DFT results

amorphous In-Ga oxide (In:Ga = 1:5), Ga atom (bonded to 5 O; 2.76 Å from the defect) at interstitial H (charge -1; as a hydroxyl; nearest metals Ga at 2.6 Å, Ga at 2.6 Å, Ga at 2.7 Å, Ga at 2.8 Å and Ga at 3.0 Å)
functional: LAK on r2SCAN geometries
remark: such values missed their lab check; a learned potential made the glass; metals trap two of the electrons, and in HSE06 such forms are almost never as stable as charge +1; includes a lasting rearrangement of the glass
quadrupole coupling C_Q of ⁷¹Ga: -16.4 MHz

layered hexagonal phase of AlN containing magnesium at 8.33% and zirconium at 8.33% of the cation sites, constrained to stay flat, on a wurtzite-phase (0001) template at +3% epitaxial strain, single quasirandom Al40Mg4Zr4N48 supercell
functional: r2SCAN+rVV10
effective coordination number of N: 4.1
mean bond length of N: 1.926 Å

W at the Σ7 (321)[-111] symmetric tilt grain boundary in fcc Rh, substituting for Rh, 3.7 solute atoms per nm²
functional: r²SCAN
remark: the solute's site lies off the boundary plane
shortest W-Rh distance: 2.60 Å
Bader charge of the W solute: 1.15 e
expansion normal to the boundary, relative to the clean one: 0.03 Å

rutile TiO2, Ti-site Ru, charge +1, spin 3/2, about D2h symmetry, nucleus: O with 3 Ti at 1.95 to 1.96 Å, 4.09 Å from the atom with the most spin, mean of 8 alike
functional: HSE06
isotropic ¹⁷O hyperfine coupling a: -0.16 MHz
axial ¹⁷O hyperfine coupling b (A∥ = a + 2b): -0.26 MHz
quadrupole coupling eQVzz/h of ¹⁷O: 1.68 MHz
field-gradient asymmetry η: 0.89
net spin on the atom (in its Voronoi cell): 0.002 electrons
net p spin on the atom (in its PAW sphere): 0.002 electrons

TMS-silylated amorphous SiO2 with 2.1 O-SiMe3 and 2.1 OH per nm², B atom (in BCl2; bonded to 2 Cl, and to C of the surface) of reacted BCl3 (split into CH3BCl2 (with CH3 from the slab, with no bond to the surface) and Cl (on Si)), adsorbate coverage of 0.69 per nm²
functional: HSE06 ΔSCF on r2SCAN+rVV10 geometries
remark: its lab check passed, but had no case like this; one small patch, and a learned potential made the glass; the surface is metastable, as it has a lower form; other products may be lower
core-level B 1s binding energy (from the vacuum level of the adsorbate-free surface, calibrated to one measured line): 197.47 eV

O-vacancy defect near the interface between GeO2 and Ge(111), a-GeO2, 3.6 Å from interface 1, 2-Ge-bonded site, EF at Ge VBM, chemical potential from the O2 molecule
functional: HSE06
remark: one site in one model; not checked against measurements
formation energy (charge 0): 3.10 eV
formation energy (charge -1): 4.69 eV
formation energy (charge -2): 5.89 eV

Ti(0001) with a terrace F density of 7.6 per nm², etch step *TiF2 + *F → TiF3(g) (the Ti is an adatom, and takes F from the terrace), 1.19 nm² supercell
functional: r2SCAN+rVV10
remark: r2SCAN+rVV10's magnetism here may be an artefact
Ti-F distance at the transition state (a bond that the reaction forms): 2.89 Å
Ti-F distance at the transition state (a bond that the reaction breaks, shorter of two): 2.82 Å
Ti-F distance at the transition state (a bond that the reaction breaks, longer of two): 3.84 Å
lower bound on the transition state's imaginary frequency: 106 cm-1

Ni2Al3 (P-3m1, no. 164), off-center substitutional H at the Al site, Al site, Wyckoff position 2d
functional: RPBE
remark: not checked against measurements
formation energy relative to that of H's most stable site (extreme Ni-rich limit, where a native defect costs no energy): 1.49 eV

zinc-blende GeSi (F-43m), vanadium (V, which isn't a vacancy) on Si's site, in the growth that favours it most, with chemical potentials relative to the elements of -1.39 eV for V and 0 eV for Si
functional: r2SCAN with HSE06 band edges
remark: not checked against measurements
formation energy with Fermi level at valence band top (charge -1): 3.70 eV
formation energy with Fermi level at valence band top (charge -2): 5.31 eV
formation energy with Fermi level in mid gap: 3.15 eV

diamond cubic Si (Fd-3m), vacancy of Si next to interstitial Li, charge +1, spin 1, about C3v symmetry, nucleus: Si with 4 Si at 2.35 to 2.36 Å, 5.78 Å from the atom with the most spin, mean of 6 alike
functional: PBEsol on HSE06 geometries
remark: the isotropic part lacks core polarization
isotropic ²⁹Si hyperfine coupling a: -3.17 MHz
axial ²⁹Si hyperfine coupling b (A∥ = a + 2b): -1.12 MHz

the reaction Ir(MeCp)(chd)* → Ir(cyclo[CH2CHCHCHCHCH])(MeCp)* + H* on Ir(211) precovered with 7.7 NH per nm², 1.82 nm² cell, chd: 1,3-cyclohexadiene
functional: rev-vdW-DF2
remark: this method missed its lab check on clean surfaces' barriers; the barrier may be far too high, as the path may not begin at the reactant's lowest pose; the barrier may be too low, as DFT didn't follow the whole path; DFT didn't follow the whole path
energy of the transition state relative to the gas-phase reactant: -0.16 eV

oxygen vacancy (V_O) in amorphous tin zinc oxide with Sn:Zn = 2:1, site-averaged value
functional: HISS + transition-state theory with r2SCAN prefactors
remark: a learned potential made the glass; not checked against measurements
log10 of the lowest-barrier hop's rate per second (charge +2, the vacancy moves, at 100 °C): 1.9
log10 of the lowest-barrier hop's rate per second (charge +2, the vacancy moves, at 250 °C): 5.2
log10 of the lowest-barrier hop's rate per second (charge +2, the vacancy moves, at 400 °C): 7.0

combined attack of H3PO4(aq) and H3O⁺(aq) that cleaves the Si–N bond in silicon nitride modeled as the cluster Si(NHSiH3)(OH)2-NHSiH3, 3 additional explicit water molecules, 1 M preassociated etchant, associative pathway
functional: PBE0-D3(BJ)/SMD//B3LYP-D4
remark: this method missed its lab check; ωB97M-V's Si-N barriers are far below those from measured etch rates
Gibbs energy barrier at 25 °C (largest rise from the reactants or any minimum reached first, even off the path): 30.8 kJ/mol
log10 of the Eyring rate per bond in s⁻¹ (25 °C, 1 mol/L of preassociated etchant): 7.4

intermediate local minimum on the PES of the gas-phase insertion NbF5 + GeH2 → Nb(GeH2F)F4, 2S+1 = 1, both reactant-side and product-side bonds present
functional: PW6B95-D3(BJ)//ωB97X-D3(BJ)
remark: not checked against measurements
enthalpy at 298 K relative to the separated reactants: -90.7 kJ/mol

monoclinic ZrO2 (P21/c), Be on Zr's site, charge -1, spin 1/2, about C1 symmetry, nucleus: Zr with 7 O at 2.03 to 2.38 Å, 2.12 Å from the atom with the most spin
functional: DD-PBE0 on HSE06 geometries
remark: this charge is never the stable one; the isotropic part lacks core polarization
axial ⁹¹Zr hyperfine coupling b (A∥ = a + 2b): -1.12 MHz

alpha-Al2O3 (R-3c, no. 167), O-site C, neutral defect with 2 unpaired electrons
functional: HSE06 (partly with r2SCAN force constants) + T-matrix
remark: not checked against measurements; leaves out scattering by the defect's spin or reorientation
lowest resonant phonon-scattering frequency (sharp or broad, from the scattering phase shifts): 8.6 THz

bixbyite In2O3 (Ia-3, no. 206), complex formed by In-site Sn and O-site C, charge 0, spin 1/2, on the In site with 6 O at a mean 2.18 Å, about C1 symmetry, nucleus: In with 5 O at 2.14 to 2.43 Å and 1 C at 2.18 Å, 2.18 Å from the atom with the most spin
functional: r2SCAN on HSE06 geometries
remark: the isotropic part lacks core polarization
isotropic ¹¹⁵In hyperfine coupling a: -225 MHz
axial ¹¹⁵In hyperfine coupling b (A∥ = a + 2b): 4.24 MHz

gas-phase dissociation Y(OH)(OiPr)2 → Y(OiPr)2 + OH
functional: ωB97M-V//ωB97X-D3(BJ)
remark: not checked against measurements
bond dissociation energy at 0 K: 5.32 eV

amorphous In-Ga-Zn-O (In:Ga:Zn = 1:2:1), O atom (bonded to 2 Ga and 1 Zn; 3.11 Å from the defect) at an O vacancy with one H 3.5 Å away (charge -1; as H on metal; the missing O was bonded to 1 In and 2 Ga; the metals nearest to the vacant site are In at 1.5 Å, Ga at 1.7 Å, In at 2.6 Å, Ga at 2.9 Å and Ga at 3.2 Å)
functional: HSE06 on r2SCAN geometries
remark: such values missed their lab check; a learned potential made the glass; metals trap two of the electrons, and in HSE06 such forms are almost never as stable as charge +1
quadrupole coupling C_Q of ¹⁷O: 4.29 MHz

cubic diamond (C), W on a lattice site, net charge -1, 1 unpaired e⁻, 1E20 defects/cc, free-carrier scattering omitted
functional: PBEsol (partly with r2SCAN force constants) + T-matrix and Boltzmann transport
remark: the same calculation in r2SCAN missed its lab check on dopants that give free carriers; leaves out scattering by the defect's spin or reorientation; rough, as its electronic state depends on the k-points; rough, as its distortion may be an artifact of one k-point; the force constants are rough; sensitive to a small gap between the defect's levels
mean phonon-defect scattering rate from the mass change alone (4 THz): 30 ns⁻¹
mean phonon-defect scattering rate from the mass change alone (6 THz): 1500 ns⁻¹
mean phonon-defect scattering rate from the mass change alone (8 THz): 210 ns⁻¹
mean phonon-defect scattering rate from the mass change alone (12 THz): 71 ns⁻¹
mean phonon-defect scattering rate from the mass change alone (16 THz): 54 ns⁻¹
mean phonon-defect scattering rate from the mass change alone (24 THz): 80 ns⁻¹

NiAl (Pm-3m, no. 221), La diffusing by the vacancy mechanism, substituting for Ni, as a complex with a vacant Ni site
functional: optB86b-vdW on r2SCAN geometries
remark: not checked against measurements; may not be converged with the cell's size; the host rearranges differently round the pair and the lone vacancy; in the lowest pair an atom of Al has filled the Ni vacancy and left its own site empty
solute-vacancy binding energy (positive if they attract): 1.11 eV

the reaction Ru(PF3)2* → Ru(PF3)* + PF3* on Ru/Si-terminated CsCl-type RuSi(110) precovered with 14.4 Si per nm², 0.97 nm² cell
functional: RPBE//rev-vdW-DF2
remark: the barrier may be too high, as the path starts above the reactants' lowest state; the surface itself rearranges; the clean surface was searched harder than the layer; it binds differently on the clean surface; the clean surface's value is doubtful
energy of the transition state less that on the clean surface, both relative to the gas: -0.91 eV

shorted TiC/PbZr0.5Ti0.5O3/TiC ferroelectric capacitor (tetragonal P4mm film, all layers (001)-oriented), 17 cation planes thick, ending in (Zr,Ti)O2, ordered alloy, rock-salt TiC strained to fit the film, abrupt single-domain model
functional: PBEsol on r2SCAN+rVV10 geometries
remark: the same calculation in HSE06 missed its lab check; the electrode is strained by up to 7.7%; carriers spilled into the film in r2SCAN+rVV10, so barriers and fields reflect a pinned band edge, not the interface
electron barrier (interface that the polarization points away from): 0.89 eV
electron barrier (interface that the polarization points toward): -0.20 eV
hole barrier (interface that the polarization points away from): 1.52 eV
hole barrier (interface that the polarization points toward): 2.61 eV

amorphous Ga-Zn oxide (Ga:Zn = 2:1), Zn atom (neighbours O at 1.95, 1.99, 2.01 and 2.02 Å; nearest metal Zn at 2.94 Å; 2.43 Å from the defect) at interstitial H (charge +1; as a hydroxyl; nearest metals Ga at 2.4 Å, Zn at 2.4 Å, Ga at 2.6 Å, Ga at 3.1 Å and Ga at 3.3 Å)
functional: HSE06 on r2SCAN geometries
remark: such values missed their lab check; a learned potential made the glass
quadrupole coupling C_Q of ⁶⁷Zn: 34.8 MHz
field-gradient asymmetry η: 0.29